DFT-PBEsol run on ordered K₂Sn₀.₂₅Si₀.₇₅O₃ [Pm] finished: density = 3.293 g/cm³, mean distance to the nearest neighbour = 2.060 Å, lattice constant a = 5.192 Å, lattice constant b = 9.872 Å, lattice constant c = 6.963 Å, β of the conventional cell = 90.18 °
DFT-PBEsol run on ordered TaNSe₀.₅S₀.₅ [P4mm] finished: density = 10.57 g/cm³, mean distance to the nearest neighbour = 2.301 Å, mean distance from S to its 13 nearest neighbours = 2.877 Å, mean distance from Se to its 13 nearest neighbours = 2.887 Å
DFT-PBE run on MgScIn₅HfO₁₂ [C2] finished: density = 5.555 g/cm³, mean distance to the nearest neighbour = 2.051 Å, lattice constant a = 11.61 Å, lattice constant b = 9.386 Å, lattice constant c = 5.952 Å, β of the conventional cell = 110.8 °
DFT (r2SCAN) run on Ca₃Ag₃AsP₂ [P6̄2m] finished: density = 5.254 g/cm³, mean distance to the nearest neighbour = 2.776 Å, lattice constant a = 7.086 Å, lattice constant c = 4.221 Å, mean distance from P to its 9 nearest neighbours = 2.889 Å, mean distance from As to its 9 nearest neighbours = 2.844 Å
DFT-PBE run on LiGeTaO5 [Pnma] finished: density = 5.612 g/cm³, mean distance to the nearest neighbour = 1.824 Å, lattice constant a = 7.737 Å, lattice constant b = 6.794 Å, lattice constant c = 7.667 Å, mean distance from Ta to its 5 nearest neighbours = 1.971 Å
DFT-PBE run on K₃TlCl₄ [Pm3̄m] finished: density = 2.909 g/cm³, mean distance to the nearest neighbour = 3.210 Å, lattice constant a = 6.420 Å, mean distance from K to its 6 nearest neighbours = 3.210 Å, mean distance from Tl to its 6 nearest neighbours = 3.210 Å
DFT-PBEsol run on Mg₂SnO₂Se₂ [Cm] finished: density = 3.977 g/cm³, mean distance to the nearest neighbour = 2.116 Å, lattice constant a = 11.07 Å, lattice constant b = 9.212 Å, lattice constant c = 5.853 Å, β of the conventional cell = 91.05 °
DFT (r2SCAN) run on Ta4NbVN6 [P-6] finished: density = 11.86 g/cm³, mean distance to the nearest neighbour = 2.068 Å, lattice constant a = 5.173 Å, lattice constant c = 5.749 Å, mean distance from V to its 6 nearest neighbours = 2.127 Å, mean distance from Nb to its 6 nearest neighbours = 2.160 Å